At the DFT-r2SCAN level, pentamagnesium digallide (space group No. 72) shows a (1/ρ)(dρ/dT) at room temperature of 0.36 % per K, a resistivity ρ at T = 77 K of 2.7 μΩ-cm, a ρ_wire (8 nm, 300 K, best of three axes) of 32 μΩ-cm, a current-weighted electron mean free path at room temperature of 10 nm, a Drude lifetime τ_D at room temperature of 11 fs and an electronic thermal conductivity κ_e at room temperature estimated using the Wiedemann-Franz law of 44 W/(m·K).
At the DFT-r2SCAN level, Al2Li3 (space group No. 166) shows a (1/ρ)(dρ/dT) at room temperature of 0.40 % per K, a resistivity ρ at T = 77 K of 1.0 μΩ-cm, a ρ_wire (8 nm, 300 K, best of three axes) of 28 μΩ-cm, a current-weighted electron mean free path at room temperature of 17 nm, a Drude lifetime τ_D at room temperature of 16 fs and an electronic thermal conductivity κ_e at room temperature estimated using the Wiedemann-Franz law of 69 W/(m·K).
At the DFT-r2SCAN level, TiPd5Ge (space group P4/mmm) shows a (1/ρ)(dρ/dT) at room temperature of 0.36 % per K, a resistivity ρ at T = 77 K of 3.6 μΩ-cm, a ρ_wire (8 nm, 300 K, best of three axes) of 61 μΩ-cm, a current-weighted electron mean free path at room temperature of 18 nm, a Drude lifetime τ_D at room temperature of 29 fs and an electronic thermal conductivity κ_e at room temperature estimated using the Wiedemann-Franz law of 31 W/(m·K).
According to DFT-r2SCAN, InMgY (space group No. 189) has a (1/ρ)(dρ/dT) at room temperature of 0.35 % per K, a resistivity ρ at T = 77 K of 6.4 μΩ-cm, a ρ_wire (8 nm, 300 K, best of three axes) of 45 μΩ-cm, a current-weighted electron mean free path at room temperature of 26 nm, a Drude lifetime τ_D at room temperature of 47 fs and an electronic thermal conductivity κ_e at room temperature estimated using the Wiedemann-Franz law of 20 W/(m·K).
According to DFT-r2SCAN, GaZr4C2 (space group No. 63) has a (1/ρ)(dρ/dT) at room temperature of 0.41 % per K, a resistivity ρ at T = 77 K of 4.3 μΩ-cm, a ρ_wire (8 nm, 300 K, best of three axes) of 33 μΩ-cm, a current-weighted electron mean free path at room temperature of 4.8 nm, a Drude lifetime τ_D at room temperature of 11 fs and an electronic thermal conductivity κ_e at room temperature estimated using the Wiedemann-Franz law of 19 W/(m·K).
At the DFT-r2SCAN level, Sc2AsTe (space group No. 194) shows a (1/ρ)(dρ/dT) at room temperature of 0.38 % per K, a resistivity ρ at T = 77 K of 3.3 μΩ-cm, a ρ_wire (8 nm, 300 K, best of three axes) of 30 μΩ-cm, a current-weighted electron mean free path at room temperature of 7.6 nm, a Drude lifetime τ_D at room temperature of 17 fs and an electronic thermal conductivity κ_e at room temperature estimated using the Wiedemann-Franz law of 28 W/(m·K).
At the PBEsol with spin–orbit coupling level, Ca2Pt3ZnSi4 (space group P-4m2) shows a (1/ρ)(dρ/dT) at room temperature of 0.37 % per K, a resistivity ρ at T = 77 K of 4.5 μΩ-cm, a ρ_wire (8 nm, 300 K, best of three axes) of 33 μΩ-cm, a current-weighted electron mean free path at room temperature of 5.4 nm, a Drude lifetime τ_D at room temperature of 7.8 fs and an electronic thermal conductivity κ_e at room temperature estimated using the Wiedemann-Franz law of 28 W/(m·K).
At the DFT-r2SCAN level, SnIn2ZnBa (space group No. 107) shows a (1/ρ)(dρ/dT) at room temperature of 0.34 % per K, a resistivity ρ at T = 77 K of 6.9 μΩ-cm, a ρ_wire (8 nm, 300 K, best of three axes) of 63 μΩ-cm, a current-weighted electron mean free path at room temperature of 11 nm, a Drude lifetime τ_D at room temperature of 13 fs and an electronic thermal conductivity κ_e at room temperature estimated using the Wiedemann-Franz law of 23 W/(m·K).
At the DFT-r2SCAN level, Zr5C4N (space group No. 166) shows a (1/ρ)(dρ/dT) at room temperature of 0.50 % per K, a resistivity ρ at T = 77 K of 1.2 μΩ-cm, a ρ_wire (8 nm, 300 K, best of three axes) of 44 μΩ-cm, a current-weighted electron mean free path at room temperature of 13 nm, a Drude lifetime τ_D at room temperature of 15 fs and an electronic thermal conductivity κ_e at room temperature estimated using the Wiedemann-Franz law of 35 W/(m·K).
At the PBEsol with spin–orbit coupling level, Au2PdMg (space group No. 123) shows a (1/ρ)(dρ/dT) at room temperature of 0.35 % per K, a resistivity ρ at T = 77 K of 1.3 μΩ-cm, a ρ_wire (8 nm, 300 K, best of three axes) of 27 μΩ-cm, a current-weighted electron mean free path at room temperature of 33 nm, a Drude lifetime τ_D at room temperature of 33 fs and an electronic thermal conductivity κ_e at room temperature estimated using the Wiedemann-Franz law of 110 W/(m·K).
According to PBEsol with spin–orbit coupling, TiW (space group Amm2) has a (1/ρ)(dρ/dT) at room temperature of 0.37 % per K, a resistivity ρ at T = 77 K of 4.8 μΩ-cm, a ρ_wire (8 nm, 300 K, best of three axes) of 32 μΩ-cm, a current-weighted electron mean free path at room temperature of 3.3 nm, a Drude lifetime τ_D at room temperature of 7.8 fs and an electronic thermal conductivity κ_e at room temperature estimated using the Wiedemann-Franz law of 20 W/(m·K).
At the DFT-r2SCAN level, InHfCu2 (space group No. 225) shows a (1/ρ)(dρ/dT) at room temperature of 0.35 % per K, a resistivity ρ at T = 77 K of 2.5 μΩ-cm, a ρ_wire (8 nm, 300 K, best of three axes) of 23 μΩ-cm, a current-weighted electron mean free path at room temperature of 10 nm, a Drude lifetime τ_D at room temperature of 12 fs and an electronic thermal conductivity κ_e at room temperature estimated using the Wiedemann-Franz law of 58 W/(m·K).
At the DFT-r2SCAN level, ScRuRhIn (space group Pmmm) shows a (1/ρ)(dρ/dT) at room temperature of 0.36 % per K, a resistivity ρ at T = 77 K of 1.4 μΩ-cm, a ρ_wire (8 nm, 300 K, best of three axes) of 18 μΩ-cm, a current-weighted electron mean free path at room temperature of 17 nm, a Drude lifetime τ_D at room temperature of 26 fs and an electronic thermal conductivity κ_e at room temperature estimated using the Wiedemann-Franz law of 86 W/(m·K).
At the DFT-r2SCAN level, AlY3N (space group No. 221) shows a (1/ρ)(dρ/dT) at room temperature of 0.38 % per K, a resistivity ρ at T = 77 K of 3.4 μΩ-cm, a ρ_wire (8 nm, 300 K, best of three axes) of 58 μΩ-cm, a current-weighted electron mean free path at room temperature of 9.2 nm, a Drude lifetime τ_D at room temperature of 19 fs and an electronic thermal conductivity κ_e at room temperature estimated using the Wiedemann-Franz law of 29 W/(m·K).
According to PBEsol with spin–orbit coupling, Al2Au2Th (space group No. 129) has a (1/ρ)(dρ/dT) at room temperature of 0.35 % per K, a resistivity ρ at T = 77 K of 5.4 μΩ-cm, a ρ_wire (8 nm, 300 K, best of three axes) of 35 μΩ-cm, a current-weighted electron mean free path at room temperature of 6.5 nm, a Drude lifetime τ_D at room temperature of 11 fs and an electronic thermal conductivity κ_e at room temperature estimated using the Wiedemann-Franz law of 27 W/(m·K).
According to DFT-r2SCAN, ZrRu4Al3 (space group P4/mmm) has a (1/ρ)(dρ/dT) at room temperature of 0.37 % per K, a resistivity ρ at T = 77 K of 2.0 μΩ-cm, a ρ_wire (8 nm, 300 K, best of three axes) of 20 μΩ-cm, a current-weighted electron mean free path at room temperature of 6.8 nm, a Drude lifetime τ_D at room temperature of 13 fs and an electronic thermal conductivity κ_e at room temperature estimated using the Wiedemann-Franz law of 49 W/(m·K).